DFT results

PET-OMat-S (machine-learned potential) gives CrFePt2 (I-4m2) a bulk elastic modulus of 195 GPa. r2SCAN gives Mg₂CdZn₂S₅ (I-4m2) (-1.5% (001) biaxial strain) a perpendicular strain ε⊥ along the (001) normal of 1.903 %. PBEsol gives InGaS2 (Pmn21) (remark: doubtful: it relaxed to a cell whose proportions differ from the given one's by over 8%) a lowest ω_opt(Γ) (< 0 if imaginary) of 51.72 cm-1, an ε∞ (isotropic average) of 10.19, an isotropic average of the lattice thermal conductivity tensor at 300 K of 4.723 W/(m K), a Tr(κL)/3 at 300 K with zero isotopic mass variance of 4.752 W/(m K) and a polarization-averaged long-wavelength refractive index of 3.192. PBEsol predicts that TiPtAuAg (I-4m2) has a bulk elastic modulus of 190 GPa. PET-OMat-S (machine-learned potential) gives In₂Ga₃NAs₄ (R3m) (+2% (0001) biaxial strain) a strain-induced change in total energy of 7.359 meV atom⁻¹ and a mean biaxial stress (tension positive) of 2.408 GPa. MACE-MPA-0 (machine-learned potential) gives Cu2SbTe (Amm2) a bulk elastic modulus of 40 GPa. MACE-MPA-0 (machine-learned potential) gives NiAs-type BaO (P6₃/mmc) (-2% (11-20) biaxial strain) a volume of 21.2 A^3/atom. PBEsol on HSE06 bands with spin–orbit coupling predicts that Ca₃STe₂ (P-3m1) has a one-third of the trace of the electron mobility tensor at 300 K of 76.01 cm²/Vs, an in-plane (basal) electron mobility at 300 K of 77.13 cm²/Vs, a μe along c at 300 K of 73.77 cm²/Vs, a 300 K hole mobility μp, avg. over crystal directions of 65.68 cm²/Vs, an in-plane (ab) hole mobility at 300 K of 83.05 cm²/Vs and a μh along c at 300 K of 30.95 cm²/Vs. PBEsol predicts that HfTiNS (P63mc) has a resistivity ρ at 300 K of 20.8 μΩ-cm. LDA gives Ba₄N₂FI (R-3m) a harmonic average of the effective mass of holes over crystal directions of 2.350 m_0. PBEsol gives Ti₄CN₂ (I-4m2) a density of electronic states g(E) within roughly 0.2 eV on either side of the Fermi level of 0.658 states/eV per atom, a Hill-averaged shear modulus GH of 127.2 GPa, a Young's modulus (Voigt–Reuss–Hill average) of 324.5 GPa, an elastic constant C11 of 422.4 GPa, an elastic constant C12 of 190.8 GPa and an elastic constant C13 of 116.2 GPa. MACE-MPA-0 (machine-learned potential) gives Sc₂HfCu (P4/mmm) (uniaxial ε_[001] = +1%, ε⊥ = 0) (remark: without LO-TO splitting) a highest-frequency Γ mode without LO–TO splitting of 168 cm-1. PBEsol predicts that NbP₂ (Immm) (remark: doubtful) has an EPC constant λ of 0.178 and an electronic mean free path at T = 300 K of 12.81 nm. HSE06 gives Y₄FeRuNi₂ (I4/mmm) (-2.25% (110) biaxial strain) a calculated band gap of 0.00 eV. r2SCAN predicts that SnTaNbO₆ (Cm) (-1% (001) biaxial strain) has a calculated band gap of 2.47 eV. HSE06 gives Ge2Te3 (R-3m) a calculated band gap of 0.00 eV. HISS gives Sr₂Mg₃O₅ (Immm) (remark: without LO-TO splitting) a highest-frequency Γ mode without LO–TO splitting of 626 cm-1. HSE06+D3(BJ) predicts that Sn₃S₂Se₄ (P3m1) (-0.5% [0001] uniaxial strain) has a calculated band gap of 1.36 eV. DD-r2SCANH predicts that KNaOsO4 (I-4) has a calculated band gap of 4.85 eV. r2SCAN predicts that SiGe₂ (Pnnm) has a volume of 18.1 A^3/atom. HSE06 predicts that K₂LiF₃ (C2/c) has an average distance from K to its 6 nearest neighbors of 2.659 Å and an average distance from Li to its 6 nearest neighbors of 2.360 Å. PBEsol predicts that Sc2CS (R-3m) (on the lattice of Sc2NS) has a density of electronic states g(E) within roughly 0.2 eV on either side of the Fermi level of 0.086 states/eV per atom, a polarization-averaged intraband plasma energy of 2.246 eV, a Drude plasma frequency for light polarized in the basal plane of 2.356 eV, a direction-averaged resistivity scaling figure of merit (ρ0λ) of 58.33 10⁻¹⁶ Ω m² and an in-plane ρλ product of 53.90 10⁻¹⁶ Ω m². PBEsol gives RuGe₂ (C2/m) (+0.5% [100] uniaxial strain) a density of electronic states g(E) within roughly 0.2 eV on either side of the Fermi level of 0.219 states/eV per atom, a strain-induced change in total energy of 0.321 meV atom⁻¹ and an applied uniaxial stress (σ > 0 for tension) of 1.475 GPa. r2SCAN+SOC gives MgScCu₄ (F-43m) (in the unit cell of MgYCu₄) a density of electronic states g(E) within roughly 0.2 eV on either side of the Fermi level of 0.499 states/eV per atom.